Calculated properties

the gas-phase reaction LaCp3(CO) → LaCp3 + CO was studied in a collision-limit estimate on ωB97M(2)//PBE0-D3(BJ) (remark: not checked against measurements), where its upper-limit estimate of log10(k$_{∞}$ / s⁻¹) at T = 200 °C equals 12.6.

Within r2SCAN+rVV10, Si0.5Ge0.5(100)-(2×1), with one H on each dimer atom, after adsorbing 6.5 O per nm² (1.23 nm² cell) (remark: a rebuilt layer, which a real surface needn't reach; from a provisional projection; one random arrangement of the alloy) is found to have an arithmetic mean of the O-Si ICOHP over added O atoms bonded to 2 Si of -8.41 eV and a mean ICOBI per O–Si bond, added O with 2 Si neighbors of 0.75.

Within PBE0-D3(BJ)/SMD//B3LYP-D4 with 12 explicit outer waters, the reaction [Ge(HPO$_{4}$)(OH)$_{3}$]⁻ + H$_{2}$O ⇌ [Ge(HPO$_{4}$)(OH)$_{4}$]²⁻ + H⁺ in aqueous solution (ligand, in any protonation state: phosphate) (remark: the same calculation in ωB97M-V/SMD missed its lab check; the method's mean absolute error on like measurements is 2.2 log units) is found to have a pK_a at 25 °C of 6.8.

a free-standing (0001) film of 2 cation layers cut from wurtzite (P63mc) GaN (2×2 cell, with 1 × (N³⁻ added on the positive face and N³⁻ taken off on the negative face) per 35 Å² cell, faces named by its polarization as cut) was studied in r2SCAN+rVV10 (remark: not checked against measurements; the film left that phase as it relaxed, and what it became depends on the search; the phase may yet survive in DFT), where its layer-averaged bond length for cation layer 1 (layer 1 at the positive polar face) equals 1.931 Å and its layer-averaged bond length for cation layer 2 (layer 1 at the positive polar face) equals 1.920 Å.